| compound | symmetry | system | method | remark | formation energy per atom [eV/atom] |
|---|---|---|---|---|---|
| BaAu2AlSn | P4/nmm, no. 129 | - | rSCAN | doubtful: it includes the strain energy of another functional's geometry | -0.6 |
| PbSbSe2I | C2/m | - | DFT (PBEsol) | - | -0.5 |
| NaHfPO5 | C2/c | - | DFT-LDA | doubtful: it includes the strain energy of another functional's geometry | -3.1 |
| C8H6N2O2Te4 | P-1 | - | rVV10 | - | 0.0 |
| GdAg2In | Pm-3m | - | r2SCAN meta-GGA | doubtful: it includes the strain energy of another functional's geometry | -0.2 |
| MnNi5Cu6 | Immm, no. 71 | - | SevenNet-0 (machine-learned potential) | - | 0.0 |
| Ca2YO3 | P-3m1 | - | TM | - | -3.0 |
| Ti6AlGa2N3 | C2/c, no. 15 | - | r2SCAN meta-GGA | - | -1.3 |
| SrAu4Sb2 | R-3m, no. 166 | - | PET-MAD-S 1.6 (machine-learned potential) | - | -0.3 |
| Ta2Nb2SiC2 | R3m, no. 160 | R3m ordering, 14% unlike pairs | DFT (PBEsol) | - | -0.5 |
| Mg3Pd2Zn | Cmmm | - | PET-OMAD-S (machine-learned potential) | - | -0.5 |
| Ca2RuCuO6 | R3, no. 146 | - | DFT (PBEsol) | - | -1.8 |